Computed values

Compound  System  Theory  Remark  Activation energy from the adsorbed reactant [eV]  TS energy vs. gas-phase reactant [eV]
reaction Ru(dmbd)(CO)3* → Ru(CO)3* + dmbd* on Ru(10-15)  dmbd: 2,3-dimethylbutadiene  r²SCAN+rVV10//rev-vdW-DF2  the same calculation in rev-vdW-DF2 missed its lab check; the path may rise further; it probably has a faster way to split; only an estimate, as no saddle converged  0.88  -3.89